Simulation summary

| compound | space group | system | theory | remark | surface formation energy [J/m²] |
|---|---|---|---|---|---|
| ZrRu2Si2 | I4/mmm | (100) surface, 4.1 Å film | r²SCAN | - | 2.43 |
| Cu2Ni7La3(100) surface | C2/m, monoclinic | 12.3 Å thick film | GGA-PBEsol | - | 1.52 |
| PtV(101) surface | P4/mmm, tetragonal | 15.4 Å thick film | MEAM (force field) | - | 2.34 |
| RuTa2N3(10-10) surface | P-62m, hexagonal | 8.9 Å thick film | WC | doubtful: it includes the strain energy of another functional's geometry | 3.33 |
| NiPd2VGe2(001) surface | P-4m2, tetragonal | 13.3 Å thick film | GGA-PBEsol | - | 0.98 |
| VNbHf2N4(010) surface | Cm, monoclinic | 6.2 Å thick film | GGA-PBEsol | - | 2.75 |
| Mo2TaC(11-20) surface | P6_3/mmc, hexagonal | 4.5 Å thick film | PET-OMat-S (machine-learned potential) | - | 2.67 |
| Sn2CuAu(10-10) surface | P-3m1, trigonal | 11.0 Å thick film | HSE | doubtful: it includes the strain energy of another functional's geometry | 0.73 |
| Al3FeSc4(110) surface | P4/mmm, tetragonal | 6.8 Å thick film | SevenNet-0 (machine-learned potential) | - | 1.30 |
| KZrSe2F | P21/m | (010) surface, 5.7 Å film | DFT-LDA | doubtful: it includes the strain energy of another functional's geometry | 0.71 |
| CuYAs2(100) surface | I4/mmm, tetragonal | 7.7 Å thick film | SevenNet-l3i5 (machine-learned potential) | - | 0.82 |
| SnIn6Ba2(10-10) surface | P-3m1, trigonal | 11.7 Å thick film | SG4 | doubtful: it includes the strain energy of another functional's geometry | 0.54 |
| Hf2MgO5(001) surface | Cmcm, orthorhombic | 5.2 Å thick film | MACE-MPA-0 (machine-learned potential) | - | 1.67 |
| CsRb2LaF6 | C2/m | (010) surface, 7.0 Å film | r²SCAN+SOC | doubtful: it includes the strain energy of another functional's geometry | 0.17 |
| ZnCd2MgSe4(11-20) surface | P3m1, trigonal | 10.5 Å thick film | SevenNet-l3i5 (machine-learned potential) | - | 0.28 |
| TlHfS2F | P21/m | (010) surface, 5.5 Å film | SevenNet-l3i5 (machine-learned potential) | - | 0.45 |
| post-perovskite magnesium metasilicate(110) surface | - | 7.7 Å thick film | GGA-PBEsol | - | 1.75 |
| Mo3Ti2(100) surface | C2/m, monoclinic | 6.3 Å thick film | PET-OMAD-S (machine-learned potential) | - | 2.32 |
| InRh2Hf2(100) surface | P4/mbm, tetragonal | 11.3 Å thick film | HSE | doubtful: it includes the strain energy of another functional's geometry | 1.80 |
| Ti5In6 | Immm | (001) surface, 13.2 Å film | HSE | doubtful: it includes the strain energy of another functional's geometry | 1.46 |
| Cu6NiCo(11-20) surface | R3m, rhombohedral | 3.7 Å thick film | GGA-PBEsol | - | 2.13 |
| AlIrTcTa(110) surface | F-43m, cubic | 10.9 Å thick film | DFT-LDA | doubtful: it includes the strain energy of another functional's geometry | 2.99 |
| LuCoH3 | Cmcm | (100) surface, 3.5 Å film | WC | doubtful: it includes the strain energy of another functional's geometry | 1.60 |
| In2PSb(10-10) surface | P-3m1, trigonal | 6.9 Å thick film | GGA-PBEsol | - | 0.51 |
| YKFr2Br6(110) surface | Fm-3m, cubic | 12.4 Å thick film | HSE | - | 0.13 |
| Zn5PdPt4(110) surface | P4/mmm, tetragonal | 4.0 Å thick film | HSE | doubtful: it includes the strain energy of another functional's geometry | 1.62 |
| CaCsSbCl6(11-20) surface | P312, trigonal | 14.0 Å thick film | HSE | - | 0.15 |
| Mg5Rh6Cu | Immm | (001) surface, 13.0 Å film | HSE | doubtful: it includes the strain energy of another functional's geometry | 1.76 |
| Zr2N | I41/amd | (001) surface, 4.8 Å film | GGA-PBEsol | - | 1.80 |
| InAu3Pd(110) surface | Cmcm, orthorhombic | 8.0 Å thick film | r²SCAN | - | 1.17 |
| Ba2CaS3 | Immm | (100) surface, 8.6 Å film | DFT-LDA | doubtful: it includes the strain energy of another functional's geometry | 0.91 |
| Sc3S2 | R-3m | (11-20) surface, 3.6 Å film | GGA-PBEsol | - | 1.28 |